Simulation summary

| crystal | space group | method | remark | enthalpy of formation [eV/atom] |
|---|---|---|---|---|
| La2CaGeN | P4/mmm | revTPSS | doubtful: it includes the strain energy of another functional's geometry | -1.0 |
| GaPtZr4 | I422 | r2SCAN+SOC | - | -0.7 |
| AlLa2Si | Amm2 | PET-OMAD-S (machine-learned potential) | - | -0.6 |
| MgSrO2 | P4/nmm | MS2 | - | -2.8 |
| Mo2ZnC | P-6m2 | PET-OMAD-S (machine-learned potential) | - | 0.0 |
| Al5In2P3As4 | R3m | SCAN+rVV10 | - | -0.5 |
| Nb3TiS8 | C2/m | rVV10 | - | -1.2 |
| ordered ZnS0.2Te0.8 | Imm2 | SCAN+rVV10 | doubtful: the cell isn't fully relaxed | -0.5 |